[PBEsol] LaBa2O3(001) (Immm, #71), 11.5 Å film: surface energy per unit area = 0.49 J/m2
[r2SCAN+D3(BJ)-ATM+SOC] Sr3Pd3Si (P-1): mean density of states in a window of roughly ±0.4 eV centred on EF = 0.435 states/eV per atom